DFT-r2SCAN predicts that monoclinic Ga₄Y₅ in C2/m has a net moment of 0.16 μB per atom.
r2SCAN+U gives triclinic Co₂Li₅MnO₈ in P1 a net moment of 0.00 μB per atom.
r2SCAN+U predicts that monoclinic AgF₆HgNi in C2/c has a net moment of 0.00 μB per atom.
r2SCAN+rVV10 gives monoclinic Fr₂Pu₃S₆ in C2/m a net moment of 1.27 μB per atom.